wurtzite GaAs [P63mc, #186], -0.75% axial strain in the [0001] direction; bond-order (force field); elastic strain energy: 0.480 meV per atom; uniaxial normal stress (compression negative): -0.896 GPa
ZrCo6Ge3Si3 [P-6m2, #187], ε_biax = +1.6% in the (0001) plane; SevenNet-0 (machine-learned potential); elastic strain energy: 5.871 meV per atom; mean in-plane normal stress in the tension-positive convention: 4.378 GPa
ordered Sc0.75Al0.25N [P4/mmm, #123], +2.4% axial strain in the [110] direction; BLYP; elastic strain energy: 4.991 meV per atom; uniaxial normal stress (compression negative): 5.848 GPa
RuW7 [Im-3m, #229], -0.8% axial strain in the [111] direction; CHGNet 0.3.0 (machine-learned potential); elastic strain energy: 0.808 meV per atom; uniaxial normal stress (compression negative): -1.976 GPa
GeSiCSn [P3m1], -1% biaxial strain in the (0001) plane; MACE-MPA-0 (machine-learned potential); elastic strain energy: 2.231 meV per atom; mean in-plane normal stress in the tension-positive convention: -1.915 GPa
LaAlH6 [R-3m], +1% biaxial strain in the (0001) plane, other dimensions held; GGA-PBEsol; elastic strain energy: 0.820 meV per atom; mean in-plane normal stress in the tension-positive convention: 1.638 GPa
hcp Ni [P63/mmc, #194], ε_biax = +3% in the (0001) plane; EAM (force field); elastic strain energy: 20.93 meV per atom; mean in-plane normal stress in the tension-positive convention: 9.442 GPa
ordered W0.5Mo0.5SSe [P3m1, #156], ε_biax = -1.2% in the (0001) plane; PBE+D3(BJ); elastic strain energy: 4.418 meV per atom; mean in-plane normal stress in the tension-positive convention: -3.183 GPa
Cr5Te8 [C2/m, #12], +2% (001) biaxial strain, out-of-plane dimension fixed; MACE-MPA-0 (machine-learned potential) (remark: doubtful: it relaxed to a cell whose proportions differ from the given one's by over 8%); elastic strain energy: 5.882 meV per atom; mean in-plane normal stress in the tension-positive convention: 1.721 GPa
IrCo5 [C2/m, #12], +1.5% axial strain in the [100] direction; SevenNet-0 (machine-learned potential); elastic strain energy: 1.770 meV per atom; uniaxial normal stress (compression negative): 3.262 GPa
ordered Sn0.25Si0.75C [Amm2, #38], uniaxially strained by +1.6% along [100], zero transverse strain; SevenNet-l3i5 (machine-learned potential); elastic strain energy: 3.547 meV per atom; uniaxial normal stress (compression negative): 5.935 GPa
AuSi2N3 [Cmc21], +2.4% biaxial strain in the (100) plane; r²SCAN; elastic strain energy: 13.70 meV per atom; mean in-plane normal stress in the tension-positive convention: 8.373 GPa
ordered Ge0.5Si0.5O2 [P-421m, #113], ε_biax = +1% in the (001) plane; rigid-ion Morse (force field); elastic strain energy: 2.422 meV per atom; mean in-plane normal stress in the tension-positive convention: 4.276 GPa
SmLaSb2Te2 [P4mm, #99], +1.5% (100) biaxial strain, out-of-plane dimension fixed; PET-OMat-S (machine-learned potential); elastic strain energy: 4.871 meV per atom; mean in-plane normal stress in the tension-positive convention: 1.647 GPa
SnGeSi4O12 [C2, #5], -2.4% (001) biaxial strain, out-of-plane dimension fixed; SevenNet-l3i5 (machine-learned potential); elastic strain energy: 3.927 meV per atom; mean in-plane normal stress in the tension-positive convention: -1.948 GPa
Bi3Sb3SeS2Te6, 2D sheet, strained +1.6% along both in-plane axes; PBE+D3(BJ); elastic strain energy: 3.885 meV per atom; average in-plane stress (tensile positive): 1.224 N/m
NaPO3 [R-3c], +3% biaxial strain in the (0001) plane; r²SCAN (remark: doubtful); elastic strain energy: 5.837 meV per atom
RuCo3Si4 [R3, #146], -4.5% axial strain in the [1-100] direction; SevenNet-0 (machine-learned potential); elastic strain energy: 15.28 meV per atom; uniaxial normal stress (compression negative): -9.887 GPa
CaCl2-type CaBr2 [Pnnm, #58], -1% axial strain in the [010] direction; GGA-PBE; elastic strain energy: 0.152 meV per atom; uniaxial normal stress (compression negative): -0.143 GPa
ordered Na0.25Li0.75Ta0.5Nb0.5O3 [Cm, #8], ε_biax = +1.5% in the (001) plane; GGA-PBE; elastic strain energy: 2.240 meV per atom; mean in-plane normal stress in the tension-positive convention: 1.775 GPa
MnNi [Amm2, #38], +1% axial strain in the [010] direction; PET-OMat-S (machine-learned potential); elastic strain energy: 0.551 meV per atom; uniaxial normal stress (compression negative): 1.525 GPa
stannite-type Ag2ZnSnS4, ε_biax = +0.75% in the (110) plane; PET-MAD-S 1.6 (machine-learned potential); elastic strain energy: 0.841 meV per atom; mean in-plane normal stress in the tension-positive convention: 0.770 GPa
PtNi3Ge2Si2 [Pm, #6], ε_biax = +1.5% in the (001) plane; SevenNet-l3i5 (machine-learned potential); elastic strain energy: 2.772 meV per atom; mean in-plane normal stress in the tension-positive convention: 2.123 GPa
ordered Ga0.5Al0.5N [P3m1, #156], +3% (0001) biaxial strain, out-of-plane dimension fixed; GGA-PBE; elastic strain energy: 27.02 meV per atom; mean in-plane normal stress in the tension-positive convention: 12.22 GPa